| Compound | Case | Method | Remark | Work function Φ at 11.6 nm⁻² [eV] | Mean Bader partial charge summed over each adsorbate, at 11.6 adsorbates per square nanometer [e] |
|---|---|---|---|---|---|
| SiCl(ads) on Mo(110) | supercell area of 1.12 nm² | rev-vdW-DF2 | lies above a mixture of thinner and denser layers in rev-vdW-DF2 | 4.95 | -0.13 |